[r2SCAN] Cs2K2Cd3O5 (P-1, no. 2): bulk modulus = 44 GPa
[r2SCAN+rVV10] BeO (Pm-3n): formation energy = -2.89 eV/atom; vs lab value: BeO (bromellite, P63mc): formation enthalpy -609.4 kJ/mol (298.15 K)